Simulation summary

r2SCAN predicts that WCoP (space group #189) has an absorption cross section per unit volume of a small sphere in water from 400 to 700 nm of 11 μm²/μm³ and an absorption cross section per unit volume of a small sphere in water from 700 to 1350 nm of 3.6 μm²/μm³.
r2SCAN predicts that Sc2GaGe (space group P21/m) has an absorption cross section per unit volume of a small sphere in water from 400 to 700 nm of 14 μm²/μm³ and an absorption cross section per unit volume of a small sphere in water from 700 to 1350 nm of 8.2 μm²/μm³.
r2SCAN predicts that Cs4Au3As (space group #25) has an absorption cross section per unit volume of a small sphere in water from 400 to 700 nm of 10 μm²/μm³ and an absorption cross section per unit volume of a small sphere in water from 700 to 1350 nm of 1.7 μm²/μm³.
r2SCAN predicts that TaMoSi (space group #189) has an absorption cross section per unit volume of a small sphere in water from 400 to 700 nm of 8.0 μm²/μm³ and an absorption cross section per unit volume of a small sphere in water from 700 to 1350 nm of 3.0 μm²/μm³.
r2SCAN+rVV10 gives Sn3Bi (space group #225) an absorption cross section per unit volume of a small sphere in water from 400 to 700 nm of 4.9 μm²/μm³ and an absorption cross section per unit volume of a small sphere in water from 700 to 1350 nm of 1.1 μm²/μm³.
r2SCAN predicts that V4AlC2As (space group #187) has an absorption cross section per unit volume of a small sphere in water from 400 to 700 nm of 13 μm²/μm³ and an absorption cross section per unit volume of a small sphere in water from 700 to 1350 nm of 4.4 μm²/μm³.
r2SCAN predicts that Hf3ZrNi2 (space group #42) has an absorption cross section per unit volume of a small sphere in water from 400 to 700 nm of 17 μm²/μm³ and an absorption cross section per unit volume of a small sphere in water from 700 to 1350 nm of 3.8 μm²/μm³.
r2SCAN predicts that URu6P4 (space group #187) has an absorption cross section per unit volume of a small sphere in water from 400 to 700 nm of 9.9 μm²/μm³ and an absorption cross section per unit volume of a small sphere in water from 700 to 1350 nm of 3.7 μm²/μm³.
r2SCAN predicts that Cu2AuSi (space group Pnma) has an absorption cross section per unit volume of a small sphere in water from 400 to 700 nm of 13 μm²/μm³ and an absorption cross section per unit volume of a small sphere in water from 700 to 1350 nm of 5.9 μm²/μm³.
r2SCAN gives LaSc5Zn4 (space group #123) an absorption cross section per unit volume of a small sphere in water from 400 to 700 nm of 20 μm²/μm³ and an absorption cross section per unit volume of a small sphere in water from 700 to 1350 nm of 6.0 μm²/μm³.
r2SCAN gives Ca2Ni3Si5 (space group #72) an absorption cross section per unit volume of a small sphere in water from 400 to 700 nm of 19 μm²/μm³ and an absorption cross section per unit volume of a small sphere in water from 700 to 1350 nm of 7.0 μm²/μm³.
r2SCAN predicts that PrCuSn (space group #194) has an absorption cross section per unit volume of a small sphere in water from 400 to 700 nm of 17 μm²/μm³ and an absorption cross section per unit volume of a small sphere in water from 700 to 1350 nm of 5.5 μm²/μm³.
r2SCAN predicts that Zr6Bi2P (space group #189) has an absorption cross section per unit volume of a small sphere in water from 400 to 700 nm of 15 μm²/μm³ and an absorption cross section per unit volume of a small sphere in water from 700 to 1350 nm of 3.8 μm²/μm³.
r2SCAN predicts that Pd3Cu (space group #221) has an absorption cross section per unit volume of a small sphere in water from 400 to 700 nm of 16 μm²/μm³ and an absorption cross section per unit volume of a small sphere in water from 700 to 1350 nm of 3.5 μm²/μm³.
r2SCAN predicts that Ti6Ta2Mo (space group #147) has an absorption cross section per unit volume of a small sphere in water from 400 to 700 nm of 12 μm²/μm³ and an absorption cross section per unit volume of a small sphere in water from 700 to 1350 nm of 3.2 μm²/μm³.
r2SCAN gives TmSnGe (space group #63) an absorption cross section per unit volume of a small sphere in water from 400 to 700 nm of 15 μm²/μm³ and an absorption cross section per unit volume of a small sphere in water from 700 to 1350 nm of 5.3 μm²/μm³.
r2SCAN predicts that Sr2AgIn8 (space group #123) has an absorption cross section per unit volume of a small sphere in water from 400 to 700 nm of 12 μm²/μm³ and an absorption cross section per unit volume of a small sphere in water from 700 to 1350 nm of 2.4 μm²/μm³.
r2SCAN predicts that BaSrPd2 (space group Pmc21) has an absorption cross section per unit volume of a small sphere in water from 400 to 700 nm of 21 μm²/μm³ and an absorption cross section per unit volume of a small sphere in water from 700 to 1350 nm of 6.8 μm²/μm³.
r2SCAN predicts that ThCr2Si2-type SmCo2P2 has an absorption cross section per unit volume of a small sphere in water from 400 to 700 nm of 16 μm²/μm³ and an absorption cross section per unit volume of a small sphere in water from 700 to 1350 nm of 5.2 μm²/μm³.
r2SCAN gives PdBi (space group #194) an absorption cross section per unit volume of a small sphere in water from 400 to 700 nm of 19 μm²/μm³ and an absorption cross section per unit volume of a small sphere in water from 700 to 1350 nm of 2.8 μm²/μm³.
r2SCAN gives LaRhCuGa2 (space group I-4m2) an absorption cross section per unit volume of a small sphere in water from 400 to 700 nm of 24 μm²/μm³ and an absorption cross section per unit volume of a small sphere in water from 700 to 1350 nm of 6.3 μm²/μm³.
r2SCAN gives SrAcB12 (space group #225) an absorption cross section per unit volume of a small sphere in water from 400 to 700 nm of 5.0 μm²/μm³ and an absorption cross section per unit volume of a small sphere in water from 700 to 1350 nm of 25 μm²/μm³.
r2SCAN+U+rVV10 gives TlCrBr2F (space group #123) an absorption cross section per unit volume of a small sphere in water from 400 to 700 nm of 4.1 μm²/μm³ and an absorption cross section per unit volume of a small sphere in water from 700 to 1350 nm of 0.62 μm²/μm³.
r2SCAN gives Zr2Rh5ZnB2 (space group #127) an absorption cross section per unit volume of a small sphere in water from 400 to 700 nm of 12 μm²/μm³ and an absorption cross section per unit volume of a small sphere in water from 700 to 1350 nm of 3.9 μm²/μm³.